[r2SCAN meta-GGA] TlCuZrSe3 (space group Cmcm): specific heat at constant volume at 298 K = 0.242 J g⁻¹ K⁻¹
[r²SCAN and r²SCAN+rVV10] K2InP2S7 (space group #12): static dielectric constant = 7.9
[r2SCAN meta-GGA] SrCuSbOSe2 (space group #11), for T = 300 K: frequency at 50% cumulative lattice thermal conductivity for 100 nm grains = 40 cm^-1, frequency at 90% cumulative lattice thermal conductivity for 100 nm grains = 120 cm^-1
[r²SCAN+rVV10] Sr2CuO2Br2 (space group #139), for T = 300 K: median group velocity of heat-carrying phonons along the direction of highest thermal conductivity = 2.0 km/s, median relaxation time of heat-carrying phonons along the highest-κ direction = 6.1 ps
[r2SCAN meta-GGA] Ag3SnCl2F6 (space group #12): average on-site IFC (Ag) = 71 N/m, average on-site IFC (Sn) = 517 N/m, average on-site IFC (Cl) = 69 N/m, average on-site IFC (F) = 111 N/m
[r²SCAN+rVV10 and r²SCAN] Ba5Bi3F (space group #140): frequency of the strongest Raman-active phonon = 70 cm^-1, Raman peak area percent (strongest line) = 37, Raman efficiency dS/dΩ of the most intense line = 11000 ×10⁻⁹ per cm per sr, total Raman scattering efficiency S = 31000 ×10⁻⁹ per cm per sr, average electronic contribution to the dielectric constant = 10.11
[r²SCAN with spin–orbit coupling] MgS2O7 (space group #2), hole carriers (remark: The holes are so heavy that they may hop rather than move in bands, which the calculation assumes): peak thermoelectric power factor per relaxation time at 300 K = 4.0 ×10¹⁰ W/(m K² s), peak thermoelectric power factor per relaxation time at 600 K = 3.5 ×10¹⁰ W/(m K² s), peak thermoelectric power factor per relaxation time at 900 K = 3.1 ×10¹⁰ W/(m K² s)
[r2SCAN meta-GGA] CaPtIrO6 (space group #163), for T = 300 K: frequency at 50% cumulative lattice thermal conductivity for 100 nm grains = 97 cm^-1, frequency at 90% cumulative lattice thermal conductivity for 100 nm grains = 178 cm^-1
[r²SCAN with spin–orbit coupling] HoPdBi (space group F-43m), electrons (remark: The undoped crystal's own electrons and holes change the coefficient by 10 μV/K or more up to 10¹⁹ per cm³ at 300 K, up to 10²⁰ at 600 K and up to 10²⁰ at 900 K, and the second set's often at heavier doping and lower temperature too. Those values hang on the gap, and on giving electrons and holes the same relaxation time. In the DFT code and without spin-orbit coupling, HSE06 gives these bands a gap of 0.15 eV): peak thermoelectric power factor per relaxation time at 300 K = 23 ×10¹⁰ W/(m K² s), peak thermoelectric power factor per relaxation time at 600 K = 59 ×10¹⁰ W/(m K² s), peak thermoelectric power factor per relaxation time at 900 K = 97 ×10¹⁰ W/(m K² s)
[r²SCAN with spin–orbit coupling] CrB-type SrSi (space group #63) (remark: The undoped crystal's own electrons and holes change the coefficient by 10 μV/K or more up to 10²¹ per cm³ at 300 K, up to 10²¹ at 600 K and up to 10²¹ at 900 K, and the second set's often at heavier doping and lower temperature too. Those values, of which some even have their sign reversed, hang on the overlap, and on giving electrons and holes the same relaxation time. r2SCAN can close a real gap): Sc (undoped, 300 K) = 0 μV/K, Sc (undoped, 600 K) = -5 μV/K, Sc (undoped, 900 K) = -16 μV/K
[r2SCAN meta-GGA] Li3BP2O8 (space group #2): shortest B–O distance = 1.45 Å, shortest P–O distance = 1.50 Å, shortest Li–O distance = 1.87 Å
[r2SCAN meta-GGA] CuCoGeS4 (space group #74), for T = 600 K: third-order force as a percentage of the second-order force for classical thermal displacements = 21, four-phonon share of heat-carrying phonon scattering in per cent = 10, coherence contribution to lattice thermal conductivity in percent = 5